Simulation summary

BEEF-vdW on rescaled rev-vdW-DF2 geometries run on CoAl(110) slab with one Ti atom substituted at the Co site 4.1 Å below its Al/Co-terminated surface (remark: the same calculation in rev-vdW-DF2 missed its lab check on pure metals) finished: Ti-for-Co substitutional energy E_subst (reference states: pure solid Ti, pure ferromagnetic solid Co) = 1.64 eV
rev-vdW-DF2 on r2SCAN+rVV10 geometries run on hydrogenated amorphous silicon carbonitride (SiCN:H) with 39% H (modelled as Si36N22C28H54), reaction Si-H + NH3 → Si-NH2 + H2 of one molecule with one Si-H bond, at one 1.49 Å bond picked as typical, with the attacked Si bonded to 2 H and 2 C, and the leaving H to 1 Si (remark: not checked against measurements; the glass is a bond-switching model; includes a lasting rearrangement of the glass) finished: pre-reaction complex (PRC) formation energy from the free gas molecule and the empty glass host = -0.23 eV
rev-vdW-DF2 run on scission of surface-bound Ti(HCl)NCl2 into surface-bound TiNCl2 and HCl on the N/Ti termination of TiN(100) (remark: freeing the products takes more than this barrier; a reactant or product has no intact minimum) finished: d(Ti–Cl) at the transition state for the bond being cleaved = 3.75 angstrom, ν_imag of the transition state (magnitude, slab frozen) = 42 cm^-1, total net Bader charge of the adsorbed species in the TS geometry = -0.84 e, change in forward activation energy on including zero-point energy = 0.00 eV
transition-state theory on ωB97M-V//r2SCAN+rVV10 run on amorphous TiO2 with 4.1 OH/nm², reaction [C2H3O2]* + TiCl4 → Cl* + [C2H3O2]TiCl3* at a full inhibitor layer of acetic acid (bound by AcOH + OH* → C2H3O2* + H2O; 4.1 per nm²), less one molecule per cell,, lateral cell area 1.46 nm², under 10 Pa of gas (remark: not checked against measurements; one patch of a glass that a learned potential made; with estimated vibrations) finished: log10 of the surface reaction rate constant relative to the adsorbed state, k in s⁻¹, T = 250 °C = 1.2
ωB97X-D3(BJ) run on reactant-complex minimum on the gas-phase potential energy surface for the oxidative addition Pt(CH3)2 + NH3 → PtH(CH3)2(NH2), in the singlet electronic state finished: ΔS(298 K, 1 bar) relative to separated reactants = -135.3 J/(mol K), Hirshfeld charge of the first reactant fragment = -0.21 e
HSE06 hybrid DFT run on single F-for-O substitution in an amorphous InGaZnO4 model obtained by cooling at 270 K ps⁻¹, O site originally coordinated by Ga (1.88 Å), two In (2.08 and 2.36 Å) and Zn (2.28 Å) (remark: a learned potential made the glass; not checked against measurements; one site in one model; includes a lasting rearrangement of the glass) finished: (−/+) level's depth below the conduction band minimum = -0.47 eV
transition-state theory on optB88-vdW//r2SCAN+rVV10 run on Ge(100)-(2×1), with one H on each dimer atom, reaction Ge-H* + SiH3Cl → Ge-Cl* + SiH4, 1.28 nm² cell, gas at 10 Pa (remark: r2SCAN+rVV10 missed its lab check on sticking probabilities; a lower path may exist) finished: log10 of the site-normalized net reaction rate in s⁻¹ at 150 °C, with competing channels neglected = -11.6, log10 of the site-normalized net reaction rate in s⁻¹ at 250 °C, with competing channels neglected = -9.1, log10 of the site-normalized net reaction rate in s⁻¹ at 350 °C, with competing channels neglected = -7.3, log10 of the site-normalized net reaction rate in s⁻¹ at 450 °C, with competing channels neglected = -6.0
PBEsol + a wind-force scattering model run on ruthenium in P63/mmc, No. 194, exchange of a solute Mn atom with a neighboring Ru vacancy, jump distance 2.7 Å, fractional displacement (1, 1, 0) (remark: the same calculation in r2SCAN missed its lab check; the calculated sign isn't robust; its sign is often wrong in transition metals) finished: electron-wind parameter K = ρZ_wind for I ∥ jump vector, counted negative when the wind drives the atom along the electron flow = 14 uOhm cm
r2SCAN + spin-orbit coupling + Boltzmann transport with a constant mean free path run on Lu3Pd2Ga9 in Immm, No. 71, structure optimized with r2SCAN, axes chosen so that c > b > a (remark: the same calculation in r2SCAN missed its lab check) finished: single-band carrier concentration at 295 K from the absolute value of the mean RH = 4.31 ×10²² cm⁻³, Hall mobility per nanometre of carrier mean free path (T = 295 K) = 0.402 cm2/V·s
ωB97M-V//r2SCAN+rVV10 run on amorphous SiO2 with 4.1 F/nm², ligand transfer F* + SiCl4 → Cl* + SiFCl3, which hands Cl to a top Si atom (originally bonded to 3 O and 1 F), surface unit cell of 1.45 nm² (remark: r2SCAN+rVV10 missed its lab check on barriers; one patch of a glass that a learned potential made) finished: activation energy Ea, referenced to the adsorbed state = 2.18 eV, energy of the TS referenced to the separated reactants = 1.61 eV, Ea,rev (from the adsorbed products) = 1.83 eV, overall activation barrier including product desorption (maximum energy increase from any state to a subsequent one) = 2.18 eV
r2SCAN on r2SCAN+rVV10 geometries run on free-standing rock-salt (Fm-3m) MgO(210) slab with 16 cation layers, clean slab (remark: not checked against measurements) finished: γ_surf (mean of both faces) = 1.87 J/m², energy relative to the bulk rock salt (Fm-3m) phase = 285.3 meV per cation, vacuum-level difference ΔE_vac between the two sides (absolute value) = 0.00 eV
PBEsol ΔSCF on HSE06 geometries run on amorphous Al2O3/amorphous InGaZn4O7 heterostructure, O atom (bonded to 1 H at 0.96 Å, 2 Zn at 1.96 to 2.09 Å and 1 In at 2.22 Å; bonded to the added H; 2.9 Å into the amorphous InGaZn4O7 from the interface) at Si on Zn's site with added H (charge +3; 2.3 Å into the amorphous InGaZn4O7 from the interface) in a stack (remark: atoms' shifts narrowly missed their lab check; one small model of the interface; includes a wider rearrangement of the stack) finished: ΔBE (O 1s, same atom, with defect minus without) = 2.46 eV, contribution of initial-state effects to the oxygen 1s XPS shift compared with the same atom without the defect = 1.64 eV, O 1s ΔBE, final-state part (with defect minus without, same atom) = 0.82 eV